1. AsSc2Se, thin (11-20)-oriented layer, about 10 Å thick ({110} on the underlying cubic axes): DFT (PBEsol) lattice parameter a 6.612 Å, unit-cell parameter b 6.646 Å, average nearest-neighbor distance ⟨dNN⟩ 2.635 Å, thickness d from the bottommost to the topmost atom 7.936 Å
2. Al6As3P2Sb (#25), neutral phosphorus vacancy (site 2 of 2), 24-atom cell: DFT (r2SCAN) average outward relaxation of the first-neighbor shell around the defect -0.092 Å, greatest distance moved by any host atom 0.737 Å
3. chalcopyrite copper aluminum selenide, ruthenium dopant on a copper site, 1 in 8: DFT (r2SCAN) calculated largest gap near EF 1.136 eV, calculated electronic gap between occupied and empty levels 1.136 eV [experiment: undoped CuAlSe2 (I-42d): band gap 2.7 eV]
4. CaF6Rb2Zn (#225), neutral interstitial fluorine, 40-atom cell: r2SCANh calculated largest gap near EF 4.849 eV, calculated electronic gap between occupied and empty levels 2.486 eV, net magnetic moment of the simulation cell (spin only) 1 Bohr magnetons, maximum local spin moment 0.521 Bohr magnetons
5. Pd3AuZn (C2/c): SG4 (remark: doubtful: it includes the strain energy of another functional's geometry) E_f -0.27 eV/atom
6. cobalt digermanide (#140), (101) surface, 3.8 Å film: BLYP electron work function 4.16 eV
7. Ir2Pt2Rh3 (#12): DFT (r2SCAN) average distance d_avg from Ir to the 12 nearest atoms 2.718 Å
8. CoPd, thin (10-10)-oriented layer, about 9 Å thick ({211} on the underlying cubic axes), with Pt for the outermost Pd: hybrid DFT (HSE06) electron work function 4.82 eV
9. Ag2Cu2O6Te, thin (010)-oriented layer, about 9 Å thick (on the ordered crystal's own axes), with Cr for the outermost Cu: hybrid DFT (HSE06) maximum local spin moment 2.440 Bohr magnetons
10. HfP3Y2 (#139), neutral hafnium-on-yttrium antisite, 30-atom cell, from the pure elements: DFT (r2SCAN) formation energy 1.05 eV
11. Au12Ag3Cu (P4/mmm), neutral Cu-on-Ag antisite (site 2 of 2), 32-atom cell, from the pure elements: PET-OMAD-S (machine-learned potential) formation energy 0.13 eV
12. niobium gallium carbide (#166), (11-20) surface, 4.7 Å film: DFT (r2SCAN) density of states N(E) averaged over approximately EF ± 0.2 eV 0.601 states/eV per atom
13. InNTi2 MAX phase, bromine dopant on a nitrogen site, 1 in 8: DFT (r2SCAN) energy of substitution 5.93 eV
14. SnTa2Te6 (#12): hybrid DFT (HSE06) density of states N(E) averaged over approximately EF ± 0.4 eV 0.358 states/eV per atom
15. SeTeW, gallium dopant on a tungsten site in a sheet, 25% Ga: DFT (PBEsol) density of states N(E) averaged over approximately EF ± 0.4 eV 0.385 states/eV per atom
16. A15 IrNb3: v2-sregTM density of states N(E) averaged over approximately EF ± 0.4 eV 0.746 states/eV per atom
17. cadmium silicon diphosphide chalcopyrite, selenium dopant on a silicon site, 1 in 8: DFT (LDA) energy of substitution 2.79 eV
18. Al2InN4Sc (#156): DFT (r2SCAN) lattice parameter a 3.310 Å, unit-cell edge length c 10.69 Å
19. Co4Ni8Pt (#12), (100) surface, 7.8 Å film: HSE12s (remark: doubtful: the cells may be in different spin or electronic states, so their differences needn't come from the stated change) maximum local spin moment 2.619 Bohr magnetons
20. MnNiS4 (#74): PET-OMat-S (machine-learned potential) (remark: not the ground state) arithmetic mean of the Voigt and Reuss shear moduli 20.02 GPa, VRH-averaged elastic modulus E 51.78 GPa, Poisson's ratio (Voigt–Reuss–Hill average) 0.293
21. BaP4Pd2 (#139), sulfur dopant on a phosphorus site, 1 in 16: DFT (r2SCAN) energy of substitution 0.48 eV
22. In2O6TiZn (#146), neutral oxygen vacancy (3-fold site), 40-atom cell, from the pure elements: DFT (r2SCAN) formation energy 4.83 eV
23. W4Te3S5 (Cm): rVV10 E_f -0.53 eV/atom
24. AlIr2TiY (#119), (100) surface, 4.0 Å film: r2SCAN+SOC electron work function 3.82 eV